Calculated properties

Formula  System  Method  Remark  Result
thermal ALD of Rh on Rh(111) using RhH(PF3)4 and CH3CH(CH3)OH  doses: 10 Pa for 2 s then 100 Pa for 10 s, with 5 s purges  a mean-field microkinetic model on optB88-vdW//rev-vdW-DF2 (worse than guessing on published processes)  this model missed its lab check; unlimited, CVD-like growth from an endless supply of gas, with solid C favoured  net Rh growth per cycle (100 °C) 0.23 atoms/nm²
RhSi thermal ALD with sequential RhF6 and SiH3CH3 pulses on Si-terminated RhSi(011) (MnP-type cell with b < a < c)  doses: 10 Pa for 2 s then 100 Pa for 10 s, with 5 s purges  a mean-field microkinetic model on optB88-vdW//rev-vdW-DF2 (worse than guessing on published processes)  this model missed its lab check; some by-products' volatility is assumed; saturation is unsure, as dense layers rebuild the surface; self-limited growth; the amount may depend on the film's assumed reach  net Rh growth per cycle (300 °C) 8.4 atoms/nm²; net Si growth per cycle (300 °C) 11 atoms/nm²